[BLYP] Ta₂TiC₃ in Immm, (001) face, thickness t = 9.4 Å: density of states within about 0.2 eV of the Fermi level = 0.375 states/eV per atom
[DFT (r2SCAN)] Ti, (0001) surface slab, thickness: approx. 9 Å: density of states within about 0.2 eV of the Fermi level = 1.546 states/eV per atom
[DFT (PBEsol)] Fe₂Co₃ in I4/mmm, (001) face, thickness t = 21.3 Å: density of states within about 0.2 eV of the Fermi level = 0.721 states/eV per atom, spin polarisation near the Fermi level = -58.33 %, largest spin moment on one atom = 2.731 μB
[rev-vdW-DF2] InSb, (100) surface slab, t ≈ 12 Å, outermost Sb atoms replaced with N (remark: doubtful): density of states within about 0.2 eV of the Fermi level = 0.342 states/eV per atom
[DFT (PBEsol)] CrMnTe₂ in R3m, (11-20) face, thickness t = 4.4 Å: density of states within about 0.2 eV of the Fermi level = 0.581 states/eV per atom, spin polarisation near the Fermi level = 98.55 %, largest spin moment on one atom = 4.699 μB
[DFT-LDA] CoNiGe₂ in Pmc2₁: density of states within about 0.2 eV of the Fermi level = 0.329 states/eV per atom
[DFT (r2SCAN)] ordered CoGe₀.₄Si₀.₆ in C2/m, (100) face, thickness t = 17.9 Å: density of states within about 0.2 eV of the Fermi level = 0.446 states/eV per atom, spin polarisation near the Fermi level = -3.00 %, largest spin moment on one atom = 0.917 μB
[AM05] HfPtGe₂ in Pmn2₁: density of states within about 0.2 eV of the Fermi level = 0.362 states/eV per atom
[LDA (VWN)] NbS₂ in P6₃/mmc, 2D slab, 2-layer stack: density of states within about 0.2 eV of the Fermi level = 0.825 states/eV per atom
[r2SCAN+rVV10] Pt₂InAs in Pmn2₁: density of states within about 0.2 eV of the Fermi level = 0.269 states/eV per atom
[PBE+D3(BJ)] HfTiSe₂Te₂ in P2/m, 2D slab, 1-layer (remark: doubtful: the k-mesh, or the interpolation on it, may be too coarse): density of states within about 0.2 eV of the Fermi level = 0.263 states/eV per atom
[DFT (PBE)] HfNi2Sb in P63/mmc, (10-10) surface, 7.3 Å film: density of states within about 0.2 eV of the Fermi level = 0.594 states/eV per atom
[DFT (PBE)] Li₃Mg₂ in C2/m, (010) face, thickness t = 9.6 Å: density of states within about 0.2 eV of the Fermi level = 0.489 states/eV per atom
[DFT-LDA] AuCuSb₂, (10-10) surface slab, thickness: approx. 11 Å (remark: doubtful): density of states within about 0.2 eV of the Fermi level = 0.352 states/eV per atom
[DFT (PBE)] ZrMoP in P-62m, (10-10) surface, 17.9 Å film: density of states within about 0.2 eV of the Fermi level = 0.503 states/eV per atom
[DFT-LDA] hcp Ni in P6₃/mmc, (10-10) face, thickness t = 17.2 Å: density of states within about 0.2 eV of the Fermi level = 2.055 states/eV per atom, spin polarisation near the Fermi level = -82.72 %, largest spin moment on one atom = 0.696 μB
[DFT (PBE)] VNbO₄ in I-4m2: density of states within about 0.2 eV of the Fermi level = 0.512 states/eV per atom, spin polarisation near the Fermi level = 88.84 %, largest spin moment on one atom = 1.711 μB
[rev-vdW-DF2] TaSnS₂Se₂ in Pm: density of states within about 0.2 eV of the Fermi level = 0.389 states/eV per atom, shear modulus (Hill average) = 19.38 GPa, Young's modulus (Hill average) = 48.16 GPa, Poisson's ratio (Hill average) = 0.242
[DFT-LDA] LiPt in P-6m2, (11-20) surface, 6.9 Å film (remark: doubtful): density of states within about 0.2 eV of the Fermi level = 0.482 states/eV per atom
[DFT (PBE)] IrNi2Au in Pmmm: density of states within about 0.2 eV of the Fermi level = 1.478 states/eV per atom, mean Fermi velocity = 2.057 10⁵ m/s, spin polarisation near the Fermi level = -1.43 %, shear modulus (Hill average) = 73.65 GPa, Young's modulus (Hill average) = 196.2 GPa, largest spin moment on one atom = 0.321 μB
[PBE+D3(BJ)] SnSi₂CGe₂ in Cm: density of states within about 0.2 eV of the Fermi level = 0.167 states/eV per atom
[DFT (PBEsol)] Cu2Sb-type MnAlGe, (100) face, thickness t = 9.6 Å: density of states within about 0.2 eV of the Fermi level = 0.562 states/eV per atom, spin polarisation near the Fermi level = -13.93 %, largest spin moment on one atom = 2.520 μB
[DFT (PBEsol)] ZrGeSb in P4/nmm: density of states within about 0.2 eV of the Fermi level = 0.346 states/eV per atom
[DFT (PBEsol)] ZrMoN₂ in P-6m2, (11-20) face, thickness t = 4.4 Å: density of states within about 0.2 eV of the Fermi level = 0.766 states/eV per atom
[DFT (r2SCAN)] Ti₂CN in P-3m1, (10-10) face, thickness t = 5.2 Å: density of states within about 0.2 eV of the Fermi level = 0.763 states/eV per atom
[DFT (PBEsol)] LaNi2Ge2 in I4/mmm, (100) surface, 6.2 Å film: density of states within about 0.2 eV of the Fermi level = 0.712 states/eV per atom
[DFT (PBE)] Fe₂NiNO in I4mm, (110) face, thickness t = 4.0 Å (remark: doubtful): density of states within about 0.2 eV of the Fermi level = 0.843 states/eV per atom
[DFT (PBEsol)] RuIrO4 in P-421m, (100) surface, 4.5 Å film: density of states within about 0.2 eV of the Fermi level = 0.903 states/eV per atom
[DFT (PBEsol)] Ag₂Cu₃Al₅ in C2/m, (010) face, thickness t = 4.1 Å: density of states within about 0.2 eV of the Fermi level = 0.465 states/eV per atom
[DFT (PBEsol)] ZrB₁₂ in Fm-3m, (001) face, thickness t = 3.7 Å: density of states within about 0.2 eV of the Fermi level = 0.442 states/eV per atom
[DFT (PBEsol)] BaZrPI in R3m, (11-20) face, thickness t = 6.1 Å: density of states within about 0.2 eV of the Fermi level = 0.693 states/eV per atom
[DFT (PBE)] LaAuAl3 in I4mm: density of states within about 0.2 eV of the Fermi level = 0.255 states/eV per atom